We ran DFT (r2SCAN) on NiPd14Sb in Amm2 and found that its absolute value of eQV_zz/h at the antimony nucleus is 64.0 MHz and its highest nuclear quadrupole resonance frequency of antimony is 18.9 MHz.
When La₂Cu₂O₅ in Pbam is calculated with DFT (r2SCAN), the absolute value of eQV_zz/h at the copper nucleus is 31.2 MHz and the highest nuclear quadrupole resonance frequency of copper is 15.7 MHz.
When Lu₂BiGaS₆ in P2₁/m is calculated with r²SCAN+rVV10, the absolute value of eQV_zz/h at the gallium nucleus is 16.3 MHz and the highest nuclear quadrupole resonance frequency of gallium is 8.92 MHz.
We ran DFT (r2SCAN) on HfTaCAs in P63mc and found that its absolute value of eQV_zz/h at the arsenic nucleus is 17.1 MHz and its highest nuclear quadrupole resonance frequency of arsenic is 8.54 MHz.